DFT results

Compound; Symmetry; Case; Functional; Cleavage energy E_cl [J m-2]
monoclinic vanadium tin selenide VSnSe4; #12; two-dimensional crystal, thickness of 2 layers; r²SCAN+D3(BJ); 0.39